According to HISS, Ti on Hf's site next to interstitial N in monoclinic HfO2 (P21/c) (net spin 0 μB at charge +3 and 1 μB at charge +2, in a metastable form at charge +2) (remark: it has rearranged away from the named sites; the host also self-traps holes; such values missed their lab check) has a vertical transition energy for radiative hole capture, initial charge state +2 of 2.24 eV and a vertical photoionization energy for hole emission from charge state +3 of 4.58 eV.
According to harmonic transition-state theory on RPBE//rev-vdW-DF2, the reaction Si3H8* → SiH3SiH2* + SiH3* on Si/Ti-terminated C54-TiSi2(131) (axes a < b < c) (remark: it probably has a faster way to split; only an estimate, as no saddle converged) has a 200 °C forward rate constant, log10(k/s⁻¹) of 11.1, a 300 °C forward rate constant, log10(k/s⁻¹) of 11.4, a 400 °C forward rate constant, log10(k/s⁻¹) of 11.6 and a common logarithm of the reaction probability per molecule striking the surface from the gas at 300 °C of -2.3.
At the harmonic transition-state theory on RPBE//rev-vdW-DF2 level, the reaction Al(CH3)(Cp)* → Al(Cp)* + CH3* on Al/Cu-terminated θ-CuAl2(101) shows a 200 °C forward rate constant, log10(k/s⁻¹) of 6.8, a 300 °C forward rate constant, log10(k/s⁻¹) of 7.7, a 400 °C forward rate constant, log10(k/s⁻¹) of 8.3 and a log10 kb (s⁻¹ per site, unit coverages) at 300 °C of 3.9.
According to r2SCAN, a Ga atom (bonded to 5 O; 3.74 Å from the defect) at an O vacancy (charge 0; the missing O was bonded to 2 In and 2 Ga; nearest metals In at 1.8 Å, Ga at 1.8 Å, In at 2.1 Å, Ga at 2.3 Å and Ga at 3.7 Å) in amorphous In-Ga-O with In:Ga = 2:1 (remark: such values missed their lab check; a learned potential made the glass) has a ⁷¹Ga QCC (C_Q) of 15.6 MHz and an EFG asymmetry parameter η of 0.89.
According to r2SCAN, an In atom (bonded to 5 O and 1 H; to 5 O without the defect; 2.04 Å from the defect) at an O vacancy holding one H (charge +1; as H on metal; the missing O was bonded to 3 In and 1 Ga; nearest metals Ga at 1.9 Å, In at 2.1 Å, In at 2.3 Å, In at 2.7 Å and In at 3.6 Å) in amorphous In-Ga-O with In:Ga = 1:2 (remark: such values missed their lab check, which had only other elements; a learned potential made the glass) has a ¹¹⁵In nuclear quadrupole coupling constant (C_Q) of 184 MHz and an EFG asymmetry parameter η of 0.41.
According to r2SCAN+rVV10, the band of the bend of OH bonded to Si (mixed with the Si-O stretch of OH bonded to Si; the higher in wavenumber of 2 such; one mode per cell) at the reacting site before the step O-H* + O-HfBr3* → (O)2HfBr2* + HBr (earlier: HfBr4 binds at O-H and loses Br as HBr) on amorphous SiO2 with 4.1 OH/nm² (1.5 nm² supercell) (remark: such values missed their lab check in r2SCAN+rVV10; one small patch, and a learned potential made the glass) has a ν̃_harm of 933 cm^-1.
At the rev-vdW-DF2 level, the reaction H2* → 2 H* on N-precovered (9.6 nm⁻²), Si-terminated tetragonal WSi2(112) (1.24 nm² surface supercell) (remark: the layer has a lower arrangement that the search missed; the surface itself rearranges; counts from the reactant's rearranged layer; the top may be too high, as its layer is in a higher form than the reactant's; may include a further rebuilding of the surface) shows a H–H separation in the transition state of the bond undergoing scission of 1.10 Å, a magnitude of the imaginary vibrational wavenumber at the saddle point, slab kept rigid of 1310 cm^-1, a net Bader charge of the adsorbate at the transition state of -0.41 e and a ZPE(TS) − ZPE(reactant state) of -0.01 eV.
At the HSE06 level, a nitrogen–hydrogen defect pair (N_C–H_i) in diamond (carbon) (net magnetization 1 μB (q = +1), 0 μB (q = 0)) shows a ΔQ (+1/0) of 0.61 amu^½ Å and a max. atomic displacement, +1/0 of 0.13 Å.